formula	symmetry	system	functional	remark	result
ferroelectric orthorhombic HfO2	-	strontium replacing hafnium, spin state with total moment 1 μB for defect charge +1 and 0 μB for defect charge 0	HISS	the same atoms are lower as another defect; such barriers missed their lab check, and real ones can be far lower	E_b,p (classical, CC diagram, q = 0 before capture) 0.01 eV; hole capture barrier from Marcus theory (initial charge state 0) 0.01 eV
otherwise bare Si(001)-2×1	-	reaction AlCl2* → AlCl* + Cl* (decomposition of an adsorbed fragment; the group's Cl moves to a surface Si atom that is three or more bonds from its site) at neighbouring atoms of two dimers in one row (Si-AlCl2 and Si-Cl), simulation cell of area 2.36 nm²	rev-vdW-DF2//r2SCAN+rVV10	not checked against measurements; the surface rearranged as it relaxed	energy change of the reaction 0.15 eV; reaction energy (to the product, at the best site found) -0.09 eV
am-SiO2 with 4.1 F per nm² of surface	-	etch step (*O)2SiF2 + CF3(g) → (*O)SiF2• + *OCF3 (CF3• breaking the Si-O back bond, from the O side; once the site has reacted with 1 HF), Si site with initial d(Si–F) = 1.56, 1.57 Å and d(Si–O) = 1.60, 1.60 Å, 1.45 nm² supercell	transition-state theory on rev-vdW-DF2//r2SCAN+rVV10	r2SCAN+rVV10 missed its lab check on barriers; a structure isn't fully relaxed; one patch of a glass that a learned potential made; one site of one small amorphous model; semilocal DFT tends to lower or remove radicals' barriers; the surface is metastable, as it has a lower form	log10 of the pseudo-first-order rate constant in s⁻¹ per free site, from the gas at 1 Torr and 25 °C -50.0; log10 of the pseudo-first-order rate constant in s⁻¹ per free site, from the gas at 1 Torr and 250 °C -27.8; log10 of the pseudo-first-order rate constant in s⁻¹ per free site, from the gas at 1 Torr and 600 °C -15.9
wurtzite GaN	P63mc	As on N's site next to P on N's site, in its lowest form at each charge	hybrid DFT (HSE06)	not checked against measurements	hydrostatic strain-induced shift in formation energy for charge state q = +1 at ΔV/V = -1.5%, with E_F at the valence band maximum 577 meV; hydrostatic strain-induced shift in formation energy for charge state q = +1 at ΔV/V = +1.5%, with E_F at the valence band maximum -562 meV; ΔE_form (-2% biaxial strain, (001) plane, q = +1, E_F at VBM) 1048 meV; ΔE_form (+2% biaxial strain, (001) plane, q = +1, E_F at VBM) -886 meV; change in defect formation energy at -1% strain under uniaxial stress along [100] for charge state +1, most favorable orientation, Fermi level at the VBM 123 meV; change in defect formation energy at +1% strain under uniaxial stress along [100] for charge state +1, most favorable orientation, Fermi level at the VBM -185 meV
amorphous form of In2O3	-	In atom (bonded to 5 O; 3.99 Å from the defect) at an O vacancy with one H 3.3 Å away (charge -1; as H on metal; the missing O was bonded to 3 In; the metals nearest to the vacant site are In at 1.4 Å, In at 1.9 Å, In at 2.3 Å, In at 3.1 Å and In at 3.8 Å)	HSE06 on r2SCAN geometries	such values missed their lab check, which had only other elements; a learned potential made the glass; metals trap two of the electrons, and in HSE06 such forms are almost never as stable as charge +1	indium-115 quadrupolar coupling C_Q 333 MHz
Al2SiO5/GaN(0001) interface	-	O atom (bonded to 1 Si at 1.56 Å and 1 Al at 1.73 Å with an angle of 163°; 3.3 Å from the defect's centre; 2.7 Å into the amorphous Al2SiO5 from the interface at the Ga face (0001) of GaN) at a Ga dangling bond (backed by three N) with added F (charge 0; 0.2 Å into the GaN from the interface at the Ga face (0001) of GaN) in a stack	hybrid DFT (HSE06)	one small model of the interface	IAO atomic charge of oxygen in the electronic ground state -0.92 e
ordered Hf0.5Zr0.5O2	Pc	carbon replacing oxygen paired with magnesium replacing hafnium, polar orthorhombic phase, Hf and Zr in alternate (001) planes, charge +1, spin 1/2, on the O site with 2 Hf and 1 Zr at a mean 2.11 Å, about C1 symmetry, nucleus: Zr with 7 O at 2.10 to 2.30 Å, 2.98 Å from the atom with the most spin	DD-PBE0 on HSE06 geometries	this charge is never the stable one; the isotropic part lacks core polarization	axial hyperfine parameter b of ⁹¹Zr (defined by A∥ = a + 2b) -2.04 MHz
amorphous phase of InGaZnO4 (3 K/ps quench)	-	Zn atom (neighbours O at 1.92, 1.93, 2.01 and 2.04 Å; nearest metal Ga at 2.83 Å), defect-free quenched configuration #6	r2SCAN ΔSCF	not checked against measurements; a learned potential made the glass	Zn 2p BE shift vs. mean Zn BE of the defect-free film -0.19 eV
cubic Sc2O3	-	nitrogen replacing oxygen paired with a scandium vacancy defect, minimum-energy configuration at every charge state	hybrid DFT (HSE06)	the supercell may bias an open shell's anisotropy; not checked against measurements	thermodynamic transition level ε(+2/+1) relative to the valence band maximum at a hydrostatic volumetric strain of -1.5% 2.227 eV; thermodynamic transition level ε(+2/+1) relative to the valence band maximum at a hydrostatic volumetric strain of +1.5% 2.343 eV; E_v-referenced +2/+1 charge-state transition energy at -2% biaxial strain in the (001) plane, most favourable orientation 2.074 eV; E_v-referenced +2/+1 charge-state transition energy at +2% biaxial strain in the (001) plane, most favourable orientation 2.269 eV; (+2/+1) charge transition level above the VBM at -1% strain under uniaxial stress along [110], most favorable defect orientation 2.237 eV; (+2/+1) charge transition level above the VBM at +1% strain under uniaxial stress along [110], most favorable defect orientation 2.293 eV
cubic intermetallic RhAl	Pm-3m	potassium replacing aluminum	DFT (r2SCAN)	not checked against measurements	solution energy of K relative to bulk K and bulk Al 5.70 eV
amorphous oxide of In and Ga in the atomic ratio 1:5	-	O atom (bonded to 3 Ga at 1.85 to 1.93 Å), defect-free quenched configuration #6	DFT (r2SCAN)	such values missed their lab check; a learned potential made the glass	¹⁷O quadrupolar coupling constant C_Q 5.48 MHz; η_Q 0.35
amorphous In-Ga-Zn oxide (In:Ga:Zn = 1:3:6)	-	O atom (bonded to 4 Zn; 2.49 Å from the defect) at an O vacancy with one H 2.5 Å away (charge -1; as H on metal; the missing O was bonded to 1 Ga and 2 Zn; the metals nearest to the vacant site are Zn at 1.3 Å, Ga at 1.7 Å, Ga at 2.8 Å, Zn at 2.9 Å and Zn at 3.4 Å)	LAK on r2SCAN geometries	such values missed their lab check; a learned potential made the glass; metals trap two of the electrons, and in HSE06 such forms are almost never as stable as charge +1	¹⁷O quadrupolar coupling constant C_Q 2.04 MHz
the aqueous cleavage of the Si-O bond of Si(NH2)3-OSiH3 (a cluster model of silicon oxynitride) by two HF	-	3 further explicit waters, etchant at 1 mol/L, its parts already together, associative path	r2SCAN-D4/SMD//B3LYP-D4	this method missed its lab check; the change with temperature is unreliable; probably overstates the barrier, as another protonated group would leave first	log10 k (Eyring, per bond, k in s⁻¹, 80 °C, 1 M preassociated etchant) 2.3
amorphous oxide of In and Ga in the atomic ratio 3:1	-	O atom (bonded to 3 In; to 4 In without the defect; 2.75 Å from the defect) at an O vacancy (charge +2; the missing O was bonded to 4 In; nearest metals In at 2.2 Å, In at 2.4 Å, In at 2.7 Å, In at 2.7 Å and In at 3.3 Å)	DFT (r2SCAN)	such values missed their lab check; a learned potential made the glass; includes a lasting rearrangement of the glass	¹⁷O quadrupolar coupling constant C_Q 4.02 MHz; η_Q 0.42
HfF4 surface with (100) orientation	-	ligand transfer F* + TiCl4 → Cl* + TiFCl3, which hands Cl to a top Hf atom (originally bonded to 6 F; already with 1 Cl in place of as many F), cell area 1.52 nm²	r2SCAN+rVV10	-	ZPE correction to the activation energy from the adsorbed state -0.01 eV; ZPE correction to the transition-state energy (vs. separated reactants) 0.03 eV; ZPE correction to the adsorption energy before reaction 0.04 eV; ZPVE correction to ΔE_rxn (separated products relative to separated reactants) 0.00 eV
aq. H2O2 oxidation of Ga(OH)2(H2O)-PH2 (Ga-P bond, GaP cluster model)	-	3 additional explicit water molecules, 1 M etchant, stepwise oxidation	ωB97M-V/SMD//B3LYP-D4	this method missed its lab check; includes the metal's uptake of water; the metal may hold too few waters	free energy of TS1 with respect to the isolated reactants at 25 °C (Ga–O formation with 2 H transfers) 41.2 kJ mol⁻¹; ΔG of the first intermediate (bond unbroken, new non-aqua ligand on the metal) vs. separated reactants at 25 °C 3.3 kJ mol⁻¹; G_rel of the 2nd TS (H transfer, 25 °C, reference: reactants at infinite separation) 72.7 kJ mol⁻¹; Gibbs energy of the 2nd intermediate with respect to the infinitely separated reactants at 25 °C (bond retained, new group other than water coordinated to the metal) 20.4 kJ mol⁻¹